{"compound": "ScAs (100) (Fm-3m) on top of BaO (100) (Fm-3m), lattice match 2", "method": "r2SCAN+rVV10 with HSE06 band edges", "remark": "this method failed a lab check: a barrier's change between two metals on one substrate", "Schottky barrier height for electrons [eV]": 1.38, "Schottky barrier height for holes [eV]": 1.85}
{"compound": "GeS monolayer/Cu (110) interface", "method": "r2SCAN+rVV10 with HSE06 band edges", "remark": "the sheet didn't stay whole; this method failed a lab check: a barrier's change between two contacts, against spectra", "Schottky barrier height for electrons [eV]": 1.28, "Schottky barrier height for holes [eV]": 1.12}